DFT results

Calculations on CeCdPN (space group R-3m) with r2SCAN yield a density of states effective mass for electrons of 3.4 mₑ, an effective density of states at the conduction band edge at room temperature of 1.6e+20 cm⁻³, a CB1–CB2 separation of 0.17 eV, a hole effective mass of 1.1 mₑ, a m_dh* of 2.2 mₑ and a VB effective density of states at room temperature of 8.2e+19 cm⁻³.
With r2SCAN, we obtain for Y6P2NS3 (space group C2/m) an E_form of -2.08 eV/atom.
With r2SCAN, we obtain for BaCuIn4 (space group Cmcm) an energy width ΔE of the hyperbolic window of 0.00 eV and an avg. Im ε_inter for λ from 800 to 2500 nm of 58.
Calculations on Ca5AgZn2 (space group I4/mcm) with r2SCAN yield an intraband plasma frequency of 3.08 eV, a √⟨v_F²⟩ of 3.70 ×10⁵ m/s, a product of electrical resistivity ρ and carrier mean free path λ of 20.6 ×10⁻¹⁶ Ω m², a lowest plasma frequency ω_p of 2.90 eV, a maximum plasma frequency of 3.17 eV and a product of resistivity and electron mean free path along the most favourable axis of 19.9 ×10⁻¹⁶ Ω m².
With r2SCAN+rVV10, we obtain for C12H8MnN4S2 (space group C2/c) an energy above hull (E_hull) of 216 meV/atom, an atomisation energy per atom of 5.21 eV/atom and a volumetric mass density of 1.73 g cm⁻³.
With r2SCAN, we obtain for half-Heusler GdAuPb a net magnetization of 0.00 μB/atom.
Calculations on Rb2Au2UTe4 (space group C2/m) with r2SCAN+rVV10 yield a largest sphere-integrated spin magnetisation of 2.29 μ_B.
Calculations on Ba3Bi2S7 (space group C2/m) with r2SCAN yield a r2SCAN band gap without spin-orbit coupling of 1.86 eV.
Calculations on GaIrS (space group Pmn2_1) with r2SCAN shifted to the HSE06 gap + SOC yield an index of refraction along a at a wavelength of 589 nm of 4.71, a refractive index n_b at 589 nm of 4.54 and a n_c(589 nm) of 4.53.
Calculations on CsBaMnS4 (space group P21/m) with r2SCAN+rVV10 yield a Curie point temperature of 20 K, a magnetic ordering temperature in the mean-field approximation of 38 K, a Curie–Weiss temperature of 38 K and a magnon energy bandwidth of 24 meV.
With r2SCAN, we obtain for Pd3Zn3Al2 (space group P-62m) a DOS at the Fermi level of 0.24 per eV per atom.
Calculations on Zn7Al3 (space group C2/m) with r2SCAN yield a zinc 3d occupation number per atom of 10, a mean energy of the filled zinc 3d states measured from the Fermi level of -7.93 eV, an aluminum 3p occupation number per atom of 3.1 and a mean energy of the filled aluminum 3p states measured from the Fermi level of -4.33 eV.